Computed values

With r²SCAN+rVV10//rev-vdW-DF2, we obtain for CNH on C/Rh(111) at an C precoverage of 4.0 atoms/nm² (A = 1.01 nm²) (remark: the same calculation in rev-vdW-DF2 missed its lab check on clean surfaces; the slab's lower magnetic state isn't used) an E_form (ref. CH4(g), NH3(g), H2(g)) of 1.98 eV and a change in E_ads with respect to the pristine surface (positive = less strongly bound) of 0.32 eV. With r²SCAN+rVV10//rev-vdW-DF2, we obtain for adsorbed cyclo-CCCCHCH on the (10-15) surface of ruthenium (remark: the same calculation in rev-vdW-DF2 missed its lab check) a ΔE_form (ref. CH4(g) and H2(g)) of 6.03 eV. Calculations on CH3C(ads) on Ir(111) with rev-vdW-DF2 (remark: this method missed its lab check) yield a ΔE_form (ref. CH4(g) and H2(g)) of 0.64 eV. With r2SCAN, we obtain for the F_O defect in amorphous InGaZnO4 with a low mass density of 4.75 g cm⁻³ (O site originally coordinated by three In at 2.11, 2.14 and 2.26 Å, Fermi level at the CBM, relative to ½F2 and ½O2) (remark: a learned potential made the glass; not checked against measurements; one site in one model) a formation energy in charge state +1 of -1.36 eV and a formation energy in charge state -1 of -0.55 eV. Calculations on AlF2 adsorbed on Mo(110) with RPBE//rev-vdW-DF2 (remark: the same calculation in rev-vdW-DF2 missed its lab check) yield a ΔEf (vs. Al(s), HF(g), H2(g)) of -3.40 eV.